Computed values

HSE06-D3(BJ)//r²SCAN+rVV10 run on F-terminated α-Al2O3(0001) (10.2 F/nm²), ligand transfer F* + GaCl3 → Cl* + GaFCl2, which hands Cl to a top Al atom (originally bonded to 2 O and 2 F), 1.37 nm² cell (remark: not checked against measurements; the starting site has a lower form) finished: adsorption energy E_ads prior to reaction, with negative values for exothermic adsorption = -1.16 eV, E_rxn, isolated reactants to isolated products = 0.51 eV, ΔE from separated reactants to adsorbed products, prior to desorption = -0.86 eV, desorption energy of the volatile product = 1.37 eV
RPBE//r²SCAN+rVV10 run on hydroxylated α-quartz SiO2(10-10) with 7.6 vicinal silanols nm⁻², etch step (*O)2SiF2 + HCl(g) → (*O)SiClF2 + *OH (HCl breaking the Si-O back bond; once the site has reacted with 1 HF), 1.31 nm² cell (remark: not checked against measurements) finished: adsorption energy ΔE_ads of the unreacted species (more negative = more strongly bound) = -0.13 eV, energy of reaction (infinitely separated reactants to product) = 0.63 eV, reaction energy E_rxn of product formation at the best site located, referenced to infinitely separated reactants = 0.26 eV
r²SCAN+rVV10 run on H-covered Ge(100)-(2×1) at 1 ML (one H per dimer atom), reaction Ge-H* + Ti(OiPr)4 → Ge-Ti(OiPr)3* + iPrOH (ligand exchange on a hydrogen-ended surface), 1.28 nm² cell (remark: not checked against measurements) finished: E_ads of the unreacted molecule (negative = bound) = -0.78 eV, energy of reaction between isolated reactants and isolated products = 0.17 eV, energy of the adsorbed products relative to the separated reactants, before desorption = -0.39 eV, desorption energy of the gas-phase product = 0.56 eV
r²SCAN+rVV10 run on clean AlN(11-20), reaction Ga(C2H5)3(g) → Ga(C2H5)2* + C2H5* (dissociative adsorption; Ga(C2H5)2 goes to the N atom and C2H5 to the Al atom) at two bonded surface atoms (bare Al and bare N), 1.07 nm² cell (remark: not checked against measurements) finished: binding energy of the reactant to the surface (negative if bound) = -2.78 eV, energy change on forming the product from the separated reactants = -2.34 eV
RPBE//r²SCAN+rVV10 run on a-Si3N4 (NH2 areal density = 4.3 nm⁻², NH areal density = 4.3 nm⁻²), etch step (*N)3Si(OH) + H2O(g) → (*N)2Si(OH)2 + *NH (H2O breaking the Si-N back bond), at the Si that starts bonded to O at 1.65, N at 1.74, N at 1.75 and N at 1.77 Å, whose 1.77 Å bond breaks, 1.16 nm² cell (remark: not checked against measurements; one patch of a glass that a learned potential made; one site of one small amorphous model; the surface is metastable, as it has a lower form) finished: adsorption energy ΔE_ads of the unreacted species (more negative = more strongly bound) = -0.13 eV, reaction energy E_rxn of product formation at the best site located, referenced to infinitely separated reactants = -0.08 eV
RPBE//r²SCAN+rVV10 run on hydroxylated ZnO(10-10) (wurtzite) with 3.0 terminal OH, 3.0 bridging OH and 3.0 H2O per square nanometre, reaction O-H* + AlCl3 → O-AlCl2* + HCl (first ligand exchange), 1.34 nm² cell (remark: not checked against measurements; other bonds change too) finished: E_ads of the unreacted molecule (negative = bound) = -0.85 eV, energy of reaction between isolated reactants and isolated products = -1.04 eV, energy of the adsorbed products relative to the separated reactants, before desorption = -0.86 eV, desorption energy of the gas-phase product = -0.18 eV
HSE06-D3(BJ)//r²SCAN+rVV10 run on slab of Si(100)-(2×1) with one NH2 and one H bonded to every dimer, NH2 lining one side of the row and H the other, etch step (*Si)2(*SiH)Si(NH2) + HBr(g) → (*Si)2SiBr(NH2) + *SiH2 (HBr breaking the Si-Si dimer bond), 1.18 nm² cell (remark: not checked against measurements; a proton is already shared or passed in the adsorbed state) finished: adsorption energy ΔE_ads of the unreacted species (more negative = more strongly bound) = -1.13 eV
HSE06-D3(BJ)//r²SCAN+rVV10 run on hydroxylated monoclinic HfO2(001), with 7.6 bridging OH per nm², reaction O-AlEt2* + H2O → O-AlEt(OH)* + C2H6 (co-reactant's ligand exchange; following O-H* + AlEt3 → O-AlEt2* + C2H6; the grafted Al is bonded to two O of the surface), 1.06 nm² cell (remark: not checked against measurements) finished: binding energy of the reactant to the surface (negative if bound) = -0.92 eV, E(separated products) − E(separated reactants) = -2.11 eV, reaction energy ΔEr before product desorption, referenced to the separated reactants = -2.51 eV, E_des of the gas-phase product = 0.40 eV
HSE06-D3(BJ)//r²SCAN+rVV10 run on a-InGaZnO4 surface with an areal OH density of 6.9 × 10¹⁴ cm⁻², reaction O-H* + SiMe3(NHSiMe3) → O-SiMe3* + SiMe3(NH2) (first ligand exchange), 1.16 nm² cell (remark: not checked against measurements; one patch of a glass that a learned potential made) finished: binding energy of the reactant to the surface (negative if bound) = -1.48 eV, E(separated products) − E(separated reactants) = -0.78 eV, net energy change from isolated reactants to isolated products at the most favorable site examined = -0.91 eV, reaction energy ΔEr before product desorption, referenced to the separated reactants = -1.99 eV, E_des of the gas-phase product = 1.21 eV
r²SCAN+rVV10 run on Si0.5Ge0.5(100)-(2×1), with one H on each dimer atom, etch step H2O2(g) → H2O (near the surface, with no covalent bond to it) + O (on the site's neighbour Si and a further Ge), with the surface's Si-Ge parted (the first reaction of H2O2 near the Si-Si back bond of (*Ge)(*GeH)(*Si)SiH), near the site: one Si that starts bonded to Si at 2.36, Si at 2.36, Si at 2.39 and Ge at 2.41 Å, 1.22 nm² cell (remark: not checked against measurements; one random arrangement of the alloy) finished: adsorption energy ΔE_ads of the unreacted species (more negative = more strongly bound) = -0.31 eV, energy of reaction (infinitely separated reactants to product) = -4.24 eV
RPBE//r²SCAN+rVV10 run on H-precovered InN(0001), reaction site excepted, reaction N2H4(g) + CH3* → N2H3* + CH4(g) (exchange with a surface group; the molecule's H atom bonds to the surface group's C atom, and the rest of the molecule stays on the surface) at a surface In atom, H on three top atoms in four, a neighbouring In bears H, 1.30 nm² cell (remark: not checked against measurements) finished: E_ads of the unreacted molecule (negative = bound) = -0.82 eV, energy of the adsorbed products relative to the separated reactants, before desorption = -0.04 eV
HSE06-D3(BJ)//r²SCAN+rVV10 run on (100)-oriented LiF surface, ligand transfer F* + Al(CH3)2(OCH3) → OCH3* + AlF(CH3)2, which hands OCH3 to a top Li atom (originally bonded to 5 F), 1.18 nm² cell (remark: not checked against measurements) finished: adsorption energy E_ads prior to reaction, with negative values for exothermic adsorption = -1.76 eV, E_rxn, isolated reactants to isolated products = 0.31 eV, ΔE from separated reactants to adsorbed products, prior to desorption = -1.22 eV, desorption energy of the volatile product = 1.53 eV